At the r2SCAN level, RhRuKAs2 (space group I-4m2) shows an ε1 at 633 nm of 9.4 and an imaginary permittivity ε″ at 633 nm of 13.

According to r2SCAN, In2VTi (space group P4/mmm) has an ε1 at 633 nm of 7.5 and an imaginary permittivity ε″ at 633 nm of 22.

At the r2SCAN level, TiTa2Rh5 (space group Pbam) shows an ε1 at 633 nm of 13 and an imaginary permittivity ε″ at 633 nm of 27.

At the r2SCAN level, In3ZnY3Ge2 (space group P-62m) shows an ε1 at 633 nm of 2.9 and an imaginary permittivity ε″ at 633 nm of 24.